Computed values

a-InGaZnO4 model prepared by cooling at 270 K/ps, O atom (bonded to 2 Ga and 2 Zn; 2.84 Å from the defect) at an O vacancy holding two H (charge 0; as two H on metals; the missing O was bonded to 3 Zn; nearest metals Zn at 1.6 Å, Zn at 2.1 Å, Zn at 2.3 Å, Zn at 3.1 Å and In at 3.7 Å)
functional: HSE06 on r2SCAN geometries
remark: such values missed their lab check; a learned potential made the glass
¹⁷O quadrupolar coupling constant C_Q: -2.91 MHz